1. the gas-phase protolysis ScCl3 + HBr → ScBrCl2 + HCl: ωB97X-D3(BJ) Sc-Cl distance (reacting bond in the first reactant) 2.27 Å, Sc-Cl Mayer bond order (reacting bond in the first reactant) 1.09, Hirshfeld charge on the Sc in the first reactant 0.70 e, H-Br distance (reacting bond in the second reactant) 1.42 Å, H-Br Mayer bond order (reacting bond in the second reactant) 0.99